| Compound | System | Method | Remark | Standard potential E° vs. SHE [V] |
|---|---|---|---|---|
| [NiF$_{2}$(H$_{2}$O)$_{4}$]⁺/⁰ couple in water | - | r²SCAN-D4/SMD//B3LYP-D4 with no outer waters and a literature proton hydration energy | the same calculation in ωB97M-V/SMD missed its lab check; the method's mean absolute error on like measurements is 0.26 V | 1.61 |
| the aqueous half-reaction [FeCl4]⁻ + e⁻ ⇌ [FeCl4]²⁻ | - | ωB97M-V/SMD//B3LYP-D4 with 12 explicit outer waters | the method's mean absolute error on like measurements is 0.19 V | 0.95 |
| aqueous half-reaction [MoF3(OH)(H2O)2] + e⁻ ⇌ [MoF3(OH)(H2O)2]⁻ | - | PBE0-D3(BJ)/SMD//B3LYP-D4 with no outer waters and a literature proton hydration energy | the same calculation in ωB97M-V/SMD missed its lab check; the method's mean absolute error on like measurements is 0.38 V | -0.73 |
| aqueous half-reaction [Mn(HO2)2(H2O2)(OH)(H2O)2] + e⁻ ⇌ [Mn(HO2)3(H2O)3]⁻ | ligand, in any protonation state: peroxide | PBE0-D3(BJ)/SMD//B3LYP-D4 with no outer waters and a literature proton hydration energy | the same calculation in ωB97M-V/SMD missed its lab check; the method's mean absolute error on like measurements is 0.38 V | -0.30 |